Computed values

D019 WIr3, Fe replacing Ir (Fe_Ir), on 1 of 18 sublattice sites by optB86b-vdW (remark: doubtful: it includes the strain energy of another functional's geometry) => substitution energy 0.20 eV
CsO (Cmce), (110) surface, 13.3 Å film by DFT-r2SCAN => electron affinity 0.46 eV
(11-20)-oriented Zr4Sn2CN surface (No. 164), film 6.6 angstroms in thickness by DFT (LDA) => work function 3.76 eV
LaGa3 intermetallic (No. 12), (001) face, film 20.8 angstroms in thickness by DFT (LDA) => work function 4.08 eV
Cd3Zn3Te4Se2 (Cm) by DFT-HSE06 => calculated band gap 1.25 eV
(11-20)-oriented Ta4AuSiC2 surface (No. 187), film 7.9 angstroms in thickness by r2SCAN+D3(BJ) => work function 4.16 eV
FePd8Ni2 intermetallic (No. 12) by DFT-HSE06 (remark: doubtful: it includes the strain energy of another functional's geometry) => formation energy -0.28 eV/atom
Nb2WMo8 intermetallic (No. 12), (110) face, film 9.3 angstroms in thickness by r2SCAN+SOC => work function 3.67 eV
calcium platinum palladium phosphide Ca2Pt2Pd2P3 (No. 119), neutral Ca-on-Pt antisite (Ca_Pt), 36-atom supercell by DFT-r2SCAN => mean outward shift of the defect site's first shell of neighbours 0.069 Å, largest shift of a host atom 0.290 Å
RhNiCu2 (I-4m2) by DFT-PBEsol => density of states within about 0.2 eV of the Fermi level 1.101 states/eV per atom, mean Fermi velocity 1.796 10⁵ m/s, spin polarisation near the Fermi level -43.60 %, shear modulus (Hill average) 75.35 GPa, Young's modulus (Hill average) 201.8 GPa, elastic constant C11 264.8 GPa
MgRh2Si (Fm-3m), (110) surface, 4.2 Å film by MACE-MPA-0 (machine-learned potential) => surface energy 1.25 J/m2
CaAl2S2Se2 (No. 66), neutral Se-site vacancy (V_Se), 56-atom supercell by r2SCAN+rVV10 => calculated widest gap near the Fermi level 2.560 eV, calculated gap between filled and empty levels 2.560 eV
(100)-oriented CsRbH2Cl4 surface (No. 97), film 10.7 angstroms in thickness by HISS+SOC => calculated band gap 6.92 eV
Ca2Mg4Zn, (0001) film, about 15 Å thick (on the ordered crystal's own axes) by DFT-HSE06 => calculated band gap 0.00 eV
Zr2Ru3In (P4/mmm), Au substituting for Ru (next to 6 Ru and 8 Zr), 1 in 12 by DFT-HSE06 => density of states within about 0.4 eV of the Fermi level 0.236 states/eV per atom
Mg3YPd4 intermetallic (No. 123), Zr replacing Y (Zr_Y), on 1 of 4 sublattice sites by DFT-PBEsol => substitution energy 0.30 eV
MnCo5Zn2 (I4/mmm) by DFT-PBEsol => lattice constant a 3.989 Å, lattice constant c 11.18 Å, density 8.967 g/cm³, mean distance to the nearest neighbour 2.416 Å, shortest distance between two atoms 2.396 Å
barium vanadium oxide Ba2V2O7 (No. 12), K replacing Ba (K_Ba), on 1 of 6 sublattice sites by DFT-r2SCAN => lattice constant a 8.035 Å, lattice constant b 10.03 Å, lattice constant c 5.054 Å, mean distance from the doped site to its 6 nearest neighbours 2.717 Å, change in volume per atom -0.458 %
Al7P4Sb3 (No. 146), neutral P-on-Sb antisite (P_Sb), 42-atom cell, μ_i = μ_i(pure element) by DFT (LDA) (remark: doubtful: it includes the strain energy of another functional's geometry) => formation energy -0.65 eV
CoPtCu intermetallic (No. 99) by EAM (force field) => lowest optical phonon at the zone centre (negative if imaginary) 62.62 cm⁻¹
magnesium zinc selenide MgZn4Se5 (No. 82), (100) face, film 18.0 angstroms in thickness by DFT-r2SCAN => surface energy 0.80 J/m2
molybdenum nitride MoN (No. 194), Cl replacing N (Cl_N), 25% Cl doping by PBEsol+DMFT => largest lasting moment of a d shell in the paramagnet 0.121 μB, largest instantaneous moment of a d shell 1.801 μB
barium yttrium iron oxide Ba2YFe3O8 (No. 123), F replacing O (F_O) (site 3 of 3), 6.25% F doping by DFT-r2SCAN (remark: not the ground state) => density of states within about 0.4 eV of the Fermi level 0.226 states/eV per atom, spin polarisation near the Fermi level -82.45 %, net spin moment of the cell 27.84 μB, largest spin moment on one atom 3.791 μB
lutetium vanadium oxide LuVO4 (No. 63), Ta replacing vanadium (Ta_V), on 1 of 6 sublattice sites by DFT-r2SCAN => lattice constant a 5.823 Å, lattice constant b 8.634 Å, lattice constant c 6.916 Å, mean distance from the doped site to its 4 nearest neighbours 1.848 Å, change in volume per atom 1.370 %